Compound	Symmetry	System	Theory	Long-wavelength refractive index (IPA)	Static birefringence Δn (IPA)	observed
Ba$_3$In$_2$O$_6$	I4/mmm, tetragonal	gap: HSE06, wavelength: 532, thickness: 500	r2SCAN with independent particles and HSE06's gap, at long wavelengths	1.99	0.030	-
ScGaO$_3$	C2/m, monoclinic	gap: HSE06, wavelength: 589, thickness: 500	r2SCAN with independent particles and HSE06's gap, at long wavelengths	1.89	0.066	-
K$_2$Sb$_4$O$_{11}$	C2/m, monoclinic	gap: own, wavelength: 589, thickness: 500	r2SCAN with independent particles and r2SCANh's gap, at long wavelengths	1.74	0.033	-
Ga$_2$GeTe	I$\bar{4}$2d, tetragonal	gap: HSE06, wavelength: 589, thickness: 500	r2SCAN with independent particles and HSE06's gap, at long wavelengths	3.57	0.022	-
KPt2S3	R-3m	gap: HSE06, wavelength: 1550, thickness: 500	r2SCAN with independent particles and HSE06's gap, at long wavelengths	2.76	0.610	-
hausmannite (Mn$_3$O$_4$)	-	gap: HSE06, wavelength: 193, thickness: 500	r2SCAN+U with independent particles and HSE06's gap, at long wavelengths	2.16	0.324	refractive index = 2.45 (hausmannite), size of the birefringence = 0.31 (hausmannite, at 589 nm, uniaxial negative)
La$_2$MgMnO$_6$	R$\bar{3}$, rhombohedral	gap: HSE06, wavelength: 193, thickness: 500	r2SCAN+U with independent particles and HSE06's gap, at long wavelengths	2.19	0.039	-
In$_2$GeTe	I$\bar{4}$2d, tetragonal	gap: HSE06, wavelength: 589, thickness: 500	r2SCAN with independent particles and HSE06's gap, at long wavelengths	3.67	0.025	-
CaMg$_2$N$_2$	P$\bar{3}$m1, trigonal	gap: HSE06, wavelength: 405, thickness: 500	r2SCAN with independent particles and HSE06's gap, at long wavelengths	2.20	0.085	-
Cu2CdSiTe2S2	Fmm2	gap: HSE06, wavelength: 589, thickness: 500	r2SCAN with independent particles and HSE06's gap, at long wavelengths	2.80	0.175	-
Tl$_2$HgSiSe$_4$	I$\bar{4}$2m, tetragonal	gap: own, wavelength: 589, thickness: 500	r2SCAN with independent particles and r2SCANh's gap, at long wavelengths	2.837	0.159	-
CuAlSnS$_4$	Imma, orthorhombic	gap: HSE06, wavelength: 589, thickness: 500	r2SCAN with independent particles and HSE06's gap, at long wavelengths	2.74	0.095	-
sulvanite-type Cu$_3$TaTe$_4$	-	gap: own, wavelength: 589, thickness: 500	r2SCAN with independent particles and HSEsol's gap, at long wavelengths	2.999	0.000	-
SrZn$_7$O$_8$	P3m1, trigonal	gap: HSE06, wavelength: 532, thickness: 500	r2SCAN with independent particles and HSE06's gap, at long wavelengths	1.94	0.015	-
zircon (ZrSiO$_4$)	-	gap: HSE06, wavelength: 589, thickness: 500	r2SCAN with independent particles and HSE06's gap, at long wavelengths	1.888	0.057	refractive index = 1.94 (zircon, at 589 nm, mean over optical directions), size of the birefringence = 0.059 (zircon, at 589 nm, high type)
K$_3$V$_3$O$_8$	P$\bar{3}$m1, trigonal	gap: HSE06, wavelength: 589, thickness: 500	r2SCAN+U with independent particles and HSE06's gap, at long wavelengths	1.96	0.024	-